First-principles data

## GaAlAsSb in No. 156, (11-20) face, slab thickness = 4.2 Å
GGA-PBE results
surface energy: 0.40 J/m²

## Y2GeSiO7 in No. 8, N on the O site (NO) (site 5 of 5), 1 of 21 replaced
DFT-LDA results
remark: doubtful: it includes the strain energy of another functional's geometry
substitution energy: 5.21 eV

## orthorhombic tridymite (SiO2) in C2221, (110) surface, 13.2 Å film
MACE-MPA-0 (machine-learned potential) results
surface energy: 1.69 J/m²
experiment: SiO2 (phase not stated): mean surface energy 0.3 J/m²

## YNbO4 in P2/c, (001) surface, 5.3 Å film
r²SCAN results
ionization potential: 7.55 eV

## ordered Sc0.75Al0.25N in No. 215, neutral Al-on-Sc antisite (AlSc), simulation box of 32 atoms
revTPSS results
calculated widest gap near the Fermi level: 2.423 eV
calculated gap between filled and empty levels: 2.423 eV

## SnGeSi4N8 in Pm, neutral Ge-on-Si antisite (site 3 of 4), 28-atom cell, from the pure elements
r²SCAN results
remark: doubtful: it includes the strain energy of another functional's geometry
defect formation energy: 2.45 eV

## ZnIn2Te4 in No. 121
PBE+D3(BJ) results
mean electron mass: 0.08 electron masses

## zinc blende GaSb, (110) face, slab thickness = 8.8 Å
PW91 results
remark: doubtful: it includes the strain energy of another functional's geometry
surface energy: 0.47 J/m²